Calculated properties

Compound	Space group	System	Method	Remark	Result
diniobium nitride (Nb2N)	P-31m	O at a vacancy trap on the Nb sublattice, 5 Nb and 2 N around the O atom, energy to form the vacancy counted, O2 gas as the O source, removed Nb placed in a pure Nb reservoir	r²SCAN	not checked against measurements	E_sol (no ZPE) -0.96 eV; E_sol (with ZPE) -0.92 eV
Ta4N3	I4/mmm	interstitial Ir, vacancy-ordered rock-salt structure	optB86b-vdW on r2SCAN geometries	not checked against measurements	Ir defect formation energy (reference: elemental bulk Ir) 5.05 eV
trinickel silicide (Ni3Si)	Pm-3m	Co(i) center	PBEsol on r2SCAN geometries	not checked against measurements	Co defect formation energy (reference: elemental bulk Co) 3.97 eV
niobium nitride (NbN)	P-6m2	C at a vacancy trap on the N sublattice, C coordinated by 6 Nb and 2 N, vacancy formation energy included, C from CH4 releasing H2, removed N referenced to elemental N	RPBE on rescaled r2SCAN geometries	not checked against measurements	E_sol (no ZPE) 2.59 eV; solution energy including r2SCAN zero-point energy 2.05 eV
NiSi2	Fm-3m	C trapped at a vacancy of Ni, C next to 4 Si, including the vacancy's formation, C taken from diamond, removed Ni referred to the pure element	r2SCAN+rVV10 on rescaled r2SCAN geometries	not checked against measurements	E_sol (no ZPE) 4.40 eV
Ni2Al3	P-3m1	K(Al) center, lowest-energy inequivalent site, rich limits bounded by the elemental phases or spontaneous vacancy formation, competing compounds not considered	r²SCAN	not checked against measurements	dissolution energy of K from bulk K (Ni-rich) 4.39 eV; dissolution energy of K from bulk K (Al-rich) 5.45 eV
indium interstitial in amorphous Ti35Al15N50	-	geometry-optimized from the largest cavities, site average	PBEsol on r2SCAN geometries	not checked against measurements; a learned potential made the glass	formation energy in the In-rich limit (bulk In reference) 1.99 eV
molybdenum phosphide (MoP)	P-6m2	Li(i) center	optB86b-vdW on r2SCAN geometries	not checked against measurements	Li defect formation energy (reference: elemental bulk Li) 1.81 eV
Ti2AlN	P6_3/mmc	Zn(Al) center	r²SCAN	not checked against measurements	dissolution energy of Zn with elemental bulk Zn and Al as reference states 0.58 eV
nickel interstitial in amorphous Ni50Ta50	-	geometry-optimized from the largest cavities, site average	RPBE on r2SCAN geometries	not checked against measurements; a learned potential made the glass	formation energy in the Ni-rich limit (bulk Ni reference) -0.09 eV
titanium (Ti)	P6_3/mmc	Rh(Ti) center	r²SCAN	not checked against measurements	Rh defect formation energy (reference: elemental bulk Rh) -0.93 eV
hafnium (Hf)	P6_3/mmc	Rh(Hf) center	optB86b-vdW on r2SCAN geometries	not checked against measurements	Rh defect formation energy (reference: elemental bulk Rh) -0.52 eV
titanium disilicide (TiSi2)	Cmcm	Au(Ti) center, chemical-potential range limited by precipitation of the pure elements or by vacancies forming spontaneously, without other compounds as competing phases	r²SCAN	not checked against measurements	dissolution energy of Au from bulk Au (Ti-rich) 4.39 eV; dissolution energy of Au from bulk Au (Si-rich) 2.97 eV
added magnesium atom in amorphous silicon oxycarbide with 9% C and no H	-	charge 0 e, most stable site in each amorphous cell, cell-averaged	r²SCAN	not checked against measurements; the glass is a bond-switching model	formation energy in the Mg-rich limit (bulk Mg reference) -0.52 eV; solution energy with a gas-phase Mg atom as reference -2.23 eV
strontium interstitial in amorphous AlN	-	charge 0 e, most stable site in each amorphous cell, cell-averaged	DD-PBE0 on r2SCAN geometries	not checked against measurements; a learned potential made the glass; the glass settled further in some cells	solution energy with a gas-phase Sr atom as reference -0.38 eV
zirconium carbide (ZrC)	Fm-3m	Ge(Zr) center, chemical-potential range limited by precipitation of the pure elements or by vacancies forming spontaneously, without other compounds as competing phases	optB86b-vdW on r2SCAN geometries	not checked against measurements	dissolution energy of Ge from bulk Ge (Zr-rich) 5.79 eV; dissolution energy of Ge from bulk Ge (C-rich) 4.60 eV
an extra Sn atom in amorphous La2O3	-	charge 0, mean over cells' lowest sites	r2SCAN+rVV10 on r2SCAN geometries	not checked against measurements; a learned potential made the glass; the glass settled further in some cells	formation energy in the Sn-rich limit (bulk Sn reference) 1.09 eV; solution energy with a gas-phase Sn atom as reference -2.30 eV
RuTi	Pm-3m	Na on Ru's site	RPBE on r2SCAN geometries	not checked against measurements	dissolution energy of Na with elemental bulk Na and Ru as reference states 4.05 eV
zirconium nitride (ZrN)	Fm-3m	S(i) center, most stable site, S replaces N and kicks it off its lattice site, S bonded to 6 Zr, displaced N off-lattice, S referenced to S2 gas	r²SCAN	not checked against measurements; the lowest interstitial has a host atom off its site, which may take a high barrier to reach; in the undisturbed crystal it would dissolve less, bind to vacancies much more strongly and perhaps move faster; the small cell strains the interstitial, raising its energy	E_sol (no ZPE) 4.42 eV; E_sol (with ZPE) 4.48 eV
rhodium silicide (RhSi)	Pnma	K(Si) center	optB86b-vdW on r2SCAN geometries	not checked against measurements	dissolution energy of K with elemental bulk K and Si as reference states 5.25 eV
excess Ag atom dissolved in porous OSG (SiCOH) at two methyl groups per three Si	-	charge state -1, EF at midgap, averaged over the lowest-energy site of each cell	DD-PBE0 on r2SCAN geometries	not checked against measurements; the glass is a bond-switching model	solution energy with a gas-phase Ag atom as reference 2.89 eV
hafnium nitride (HfN)	Fm-3m	Ir(Hf) center, chemical-potential range limited by precipitation of the pure elements or by vacancies forming spontaneously, without other compounds as competing phases	PBEsol on r2SCAN geometries	not checked against measurements	dissolution energy of Ir from bulk Ir (Hf-rich) 5.08 eV; dissolution energy of Ir from bulk Ir (N-rich) 3.18 eV
iridium monosilicide (IrSi)	Pnma	Bi(Si) center	r²SCAN	not checked against measurements	dissolution energy of Bi with elemental bulk Bi and Si as reference states 2.89 eV
titanium monosilicide (TiSi)	Pnma	Pt(Ti) center	r²SCAN	not checked against measurements	dissolution energy of Pt with elemental bulk Pt and Ti as reference states 2.00 eV
amorphous TiSi2O6	-	one Cl2 molecule, at one cell's lowest site, centred 2.7 Å from the nearest atom of the undisturbed glass, closest contact Cl to Ti 2.76 Å	PBE0-D3(BJ) on r2SCAN+rVV10 geometries	not checked against measurements; a learned potential made the glass; bonds of the glass change; for the intact gas, which may also react with the glass; counted from a lower form of the glass	E(host + dissolved gas) − E(host) − E(free gas) 0.11 eV
amorphous-phase Zr2Al2O7	-	one H2 molecule, at the minimum-energy site of one simulation cell, centre 2.57 Å from the closest atom of the guest-free glass, closest contact H···O = 2.24 Å	PBE0-D3(BJ) on r2SCAN+rVV10 geometries	not checked against measurements; a learned potential made the glass; for the intact gas, which may also react with the glass	E(host + dissolved gas) − E(host) − E(free gas) -0.04 eV
molybdenum disilicide (MoSi2)	I4/mmm	Y(Mo) center	optB86b-vdW on r2SCAN geometries	not checked against measurements; may not be converged with the cell's size	dissolution energy of Y with elemental bulk Y and Mo as reference states 3.13 eV
an extra Ni atom in amorphous TiSi2O6	-	charge 0, mean over cells' lowest sites	r²SCAN	not checked against measurements; a learned potential made the glass; an electronic state is unsure	formation energy in the Ni-rich limit (bulk Ni reference) 1.51 eV; solution energy with a gas-phase Ni atom as reference -3.08 eV
molybdenum (Mo)	Im-3m	Ir(Mo) center	optB86b-vdW on r2SCAN geometries	not checked against measurements	Ir defect formation energy (reference: elemental bulk Ir) 0.28 eV
CoTi	Pm-3m	interstitial C, most stable site, C next to 2 Co and 4 Ti, C taken from diamond	r²SCAN	not checked against measurements; run without spin, though r2SCAN and PBEsol would make the crystal ferromagnetic	E_sol (no ZPE) -1.22 eV
amorphous GeO2	-	one He atom, at one cell's lowest site, centred 2.9 Å from the nearest atom of the undisturbed glass, closest contact He to O 2.93 Å	r2SCAN on r2SCAN+rVV10 geometries	not checked against measurements; a learned potential made the glass	E(host + dissolved gas) − E(host) − E(free gas) 0.01 eV
an extra Ti atom in amorphous HfAl2O5	-	charge +3, Fermi level at mid-gap, mean over cells' lowest sites	r²SCAN	not checked against measurements; a learned potential made the glass; the glass settled further in some cells	formation energy in the Ti-rich limit (bulk Ti reference) -2.77 eV; solution energy with a gas-phase Ti atom as reference -7.41 eV